Calculated properties

* amorphous SiO2–ZrO2–ZnO–TeO2 (22 mol% SiO2, 18 mol% ZrO2, 6 mol% ZnO, 54 mol% TeO2): r2SCAN+rVV10 (remark: a learned potential made the glass) density ρ 4.72 g/cm³
* amorphous Sb16Te84 (at.%): r2SCAN+rVV10 (remark: a learned potential made the glass) density ρ 5.83 g/cm³
* amorphous Zr55Zn40Co5 (at.%): r2SCAN (remark: a learned potential made the glass) density ρ 6.966 g/cm³, ⟨CN⟩ 12.127, mean nearest-neighbour bond distance 2.988 Å, energy of formation ΔE_f -0.131 eV/atom
* amorphous As23Ge5Se72: r2SCAN+rVV10 (remark: a learned potential made the glass) density ρ 4.33 g/cm³